Formula & Space group & Case & Method & Remark & Minimum eigenvalue of ΔPij = Pij(saddle) − ⟨Pij(ground state)⟩, averaged over orientations, P being the elastic dipole tensor (positive for expansion) [eV] & Intermediate principal value of the saddle-point elastic dipole tensor relative to the orientation-averaged ground state (positive = expansive) [eV] & ΔP_max, largest principal elastic dipole of the transition state after subtracting the orientation-averaged ground-state dipole (positive for dilatation of the crystal) [eV] \\
\hline
β-Si3N4 & - & interstitial Sn diffusion, path: the lowest for long-range travel along one line, charge +2 & PBEsol & not checked against measurements & -0.2 & 0.5 & 0.5 \\
4H-SiC & P63mc & Sn migration by the vacancy mechanism, path: the lowest for long-range travel within one plane, on Si's site, paired with a vacancy of Si, charge -2 & PBEsol & a rival form or path lies close; the supercell may bias an open shell's anisotropy; not checked against measurements & -15.5 & -3.4 & 12.3 \\
GaAs & - & interstitial Sn diffusion, path: the lowest for long-range travel, charge +2 & r²SCAN & a rival form or path lies close; this method missed its lab check & -2.9 & -0.3 & 2.3 \\
TiN & - & diffusion of the O_N-Vac_N complex, path: the lowest for long-range travel & r²SCAN & a rival form or path lies close; not checked against measurements & 5.7 & 8.2 & 19.6 \\